Computed values

Compound	Symmetry	Case	Functional	Remark	ΔEf [eV]
Ba3SrTa2O9	P63/m, No. 176	neutral Ta vacancy, relative to the pure elements, supercell of 30 atoms	HSE06	doubtful: it includes the strain energy of another functional's geometry	17.81